Simulation summary

amorphous In-Ga-O with In:Ga = 1:5, O atom (neighbours Ga at 1.93 Å (which has 4 O), Ga at 1.96 Å (4 O), Ga at 2.00 Å (5 O); 1.98 Å from the defect) at an O vacancy (charge +2; the missing O was bonded to 3 Ga; nearest metals Ga at 1.8 Å, Ga at 2.0 Å, Ga at 2.3 Å, Ga at 2.5 Å and Ga at 3.2 Å) by HSE06 on r²SCAN geometries (remark: such values missed their lab check; a learned potential made the glass; includes a lasting rearrangement of the glass) → ¹⁷O quadrupole coupling constant (C_Q) 4.90 MHz, ηQ 0.85
4H-SiC, pair made of Si on the C site and Ga at the Si position, 4H polytype, charge 0, Cs symmetry by HSE06 at r²SCAN's lattice → average distance between the defect Si atom and 3 neighboring Si atoms 2.153 Å
am-Ga2O3, O atom (bonded to 3 Ga; 1.99 Å from the defect) at interstitial H (charge -1; as a hydroxyl; nearest metals Ga at 2.4 Å, Ga at 2.5 Å, Ga at 2.7 Å, Ga at 2.9 Å and Ga at 3.2 Å) by LAK on r²SCAN geometries (remark: such values missed their lab check; a learned potential made the glass; metals trap two of the electrons; includes a lasting rearrangement of the glass; the sign means little, as η is near 1) → ¹⁷O quadrupole coupling constant (C_Q) -3.98 MHz
Si(111) with a full layer of F, one on each top Si atom, etch step (*Si)3SiF + NF3(g) → (*Si)2SiF2 + *Si(NF2) (NF3 breaking the Si-Si back bond), 1.15 nm² cell by RPBE//r²SCAN+rVV10 (remark: r2SCAN+rVV10 missed its lab check on barriers; a lower path may exist; a structure isn't fully relaxed; its electronic state is in doubt; the path was followed in a higher electronic state; the saddle covers only part of the step) → reverse activation energy from an intermediate 1.46 eV
Nb in Im-3m, Mn migration by the interstitial mechanism by PBEsol on r²SCAN geometries → μ(Mn) at the transition state 0 μB
Hf_Si in Ti5Si3(0001) (top surface layer, Si/Ti-terminated) by RPBE on rescaled rev-vdW-DF2 geometries (remark: the same calculation in rev-vdW-DF2 missed its lab check on pure metals) → energy to replace one silicon atom with hafnium using the elemental solids as reservoirs 2.78 eV, energy of segregation from the corresponding site 5.1 Å deep to this site (negative if favorable) -1.03 eV
hydroxylated α-Al2O3(0001) (15.3 bridging OH nm⁻²), reaction OH* + H2O2 → OOH* + H2O (surface group's replacement), 1.37 nm² cell by r²SCAN+rVV10 (remark: the product isn't quite the equation's) → ΔZPE (separated reactants → separated products) -0.11 eV
As on Ga's site near the interface of pseudomorphic In0.5Ga0.5As on InP(001), 8.1 Å into the In0.5Ga0.5As from interface 1, at a site bonded to 4 As by HSE06 (remark: one site in one model; this method missed its lab check) → Fermi level position above the InP VBM where the stable charge state changes between +1 and 0 0.92 eV, EC − Et (+1/0, InP) 0.40 eV